First-principles data

Q: What does r2SCAN+D3(BJ)+SOC give for a neutral vacancy on the Hf sublattice (V_Hf) in ZnRh₂Hf (P4/mmm, #123) (relative to the pure elements, supercell of 32 atoms) (remark: doubtful: it includes the strain energy of another functional's geometry)?
A: The formation energy is 4.34 eV.

Task: estimate the DFT-PBEsol result for Zr replacing Pd (Zr_Pd) in L12 Pd₃Fe (Pm3̄m, #221) (1/24 substitution).
Answer: density of states within about 0.4 eV of the Fermi level 0.975 states/eV per atom, spin polarisation near the Fermi level -54.34 %, net spin moment of the cell 31.28 μB and largest spin moment on one atom 3.290 μB

Task: estimate the DFT (LDA) result for the GaPt₂Si (001) surface (P2₁/m, #11) (slab thickness = 6.2 Å).
Answer: density of states within about 0.2 eV of the Fermi level 0.402 states/eV per atom

Task: estimate the r2SCAN+D3(BJ) result for the Bi₂Sr₃O (110) surface (Cmcm, #63) (slab thickness = 7.5 Å).
Answer: calculated band gap 0.00 eV

Task: estimate the BEEF-vdW result for Cd substituting for Al (12-fold site) in Ti6Ni7Al16 (Fm-3m) (1 in 16).
Answer: substitution energy 1.91 eV

Q: What does DFT (LDA) give for CdRb₂Cl₂Br₂ (I4/mmm, #139)?
A: The bulk modulus is 25 GPa.

Task: estimate the DFT-PBEsol result for a neutral Ag-on-Bi antisite in YAg9Bi2 (P-1) (36-atom cell).
Answer: density of states within about 0.4 eV of the Fermi level 0.421 states/eV per atom

Task: estimate the DFT-r2SCAN result for NiZnMg₂O₄ (Cmmm, #65) (remark: not the ground state).
Answer: volume 9.3 Å³/atom

Task: estimate the PBEsol+DMFT result for a neutral Ru vacancy in RuI3 (P-31m) (24-atom cell).
Answer: largest lasting moment of a d shell in the paramagnet 0.683 μB and largest instantaneous moment of a d shell 1.554 μB

Task: estimate the DFT (LDA) result for CaCu4P2 (R-3m).
Answer: density of states within about 0.4 eV of the Fermi level 0.188 states/eV per atom

Task: estimate the WC result for Ru replacing Si (Ru_Si) in YSi₂ (P6/mmm, #191) (1/16 substitution) (remark: doubtful: it includes the strain energy of another functional's geometry).
Answer: substitution energy -1.80 eV

Q: What does DFT-PBEsol give for a neutral vacancy on the vanadium sublattice (v_V) in V₂Mg₂O₇ (C2/c, #15) (44 atoms per supercell) (remark: doubtful: the cell isn't fully relaxed)?
A: The net spin moment of the cell is 1 μB and the largest spin moment on one atom is 0.317 μB.

Q: What does DFT-HSE06 give for the Sn₄CuAuCo₂ (112̄0) surface (P3̄m1, #164) (slab thickness = 10.1 Å) (remark: doubtful: it includes the strain energy of another functional's geometry)?
A: The surface energy is 1.20 J/m2.

Q: What does DFT-r2SCAN give for the full-Heusler SnNi₂Zr (110) surface (slab thickness = 6.6 Å)?
A: The work function is 4.09 eV.

Task: estimate the DFT-r2SCAN result for the MnHf₅Sb₂ (101) surface (I4/mcm, #140) (slab thickness = 9.8 Å) (remark: doubtful: it includes the strain energy of another functional's geometry).
Answer: surface energy 1.70 J/m2

Q: What does SevenNet-0 (machine-learned potential) give for AlZr₂C (Cmcm, #63)?
A: The volume is 17.6 Å³/atom.

Q: What does MACE-MPA-0 (machine-learned potential) give for CdZnPd₂PtNiSc₂ (I2₁2₁2₁, #24)?
A: The volume is 16.4 Å³/atom.

Task: estimate the SCAN result for Sr4TeSeH4 (P2/m).
Answer: calculated band gap 2.30 eV

Q: What does r2SCAN+rVV10 give for Br replacing Si (Br_Si) in beta-MoSi₂ (P6₂22, #180) (1/18 substitution)?
A: The substitution energy is 5.30 eV.

Task: estimate the SevenNet-l3i5 (machine-learned potential) result for Si substituting for Ga (site 1 of 2) in Sr2AgGa3 (Fmmm) (1 in 18) (remark: doubtful: it relaxed to a cell whose proportions differ from the given one's by over 8%).
Answer: substitution energy 0.02 eV

Q: What does r2SCAN+rVV10+SOC give for Zn₄MgS₄Te (R3m, #160) (remark: doubtful: it includes the strain energy of another functional's geometry)?
A: The formation energy is -1.00 eV/atom.

Task: estimate the DFT-PBEsol result for Zn replacing In (Zn_In) in wolframite TaInO₄ (12.5% Zn-doped) (remark: doubtful: the moment doesn't fit the electron count, so bands are partly filled on this k-mesh).
Answer: calculated widest gap near the Fermi level 3.621 eV and calculated gap between filled and empty levels 0.000 eV

Q: What does r2SCAN+SOC give for the CuPd₂Mg₆ (112̄0) surface (P3̄m1, #164) (slab thickness = 9.1 Å) (remark: doubtful)?
A: The density of states within about 0.2 eV of the Fermi level is 0.377 states/eV per atom.

Q: What does DFT-r2SCAN give for a neutral He interstitial in TiMoAuAl (Pmmm) (32-atom cell)?
A: The largest shift of a host atom is 0.226 Å.

Q: What does DFT-r2SCAN give for NpOS (P4/nmm, #129)?
A: The magnetic moment is 1.00 μB/atom.

Q: What does r2SCAN+SOC give for the AlAg₂Pd₂ (110) surface (I4/mmm, #139) (slab thickness = 6.1 Å)?
A: The work function is 4.40 eV.

Q: What does DFT-r2SCAN give for Au₂RhY (P4/mmm, #123)?
A: The lattice constant a is 4.080 Å and the lattice constant c is 4.348 Å.

Task: estimate the DFT-PBEsol result for the (110) surface of CrCo4 (I4/m) (7.7 Å film) (remark: doubtful).
Answer: mean distance to the nearest neighbour 2.374 Å, distance between the film's outermost nuclei 6.753 Å and shortest distance between two atoms 2.342 Å

Task: estimate the DFT-r2SCAN result for neutral interstitial Zr (Zrᵢ) in ZrScBa₂O₆ (Fm3̄m, #225) (relative to the pure elements, supercell of 30 atoms).
Answer: formation energy -4.47 eV

Q: What does DFT-r2SCAN give for Cu replacing Pt (Cu_Pt) in AgPt₂Zr (I4/mmm, #139) (1/16 substitution)?
A: The substitution energy is 1.48 eV.

Q: What does r2SCAN+SOC give for the HfCa₂O₄ (100) surface (Pbam, #55) (slab thickness = 11.4 Å)?
A: The ionization potential is 5.86 eV.

Task: estimate the DFT-r2SCAN result for P replacing S (P_S) (site 1 of 2) in AgAuS₄ (P2/c, #13) (1/16 substitution).
Answer: lattice constant a 8.038 Å, lattice constant b 4.203 Å, lattice constant c 8.679 Å, mean distance from the doped site to its nearest neighbour 2.060 Å and change in volume per atom -0.323 %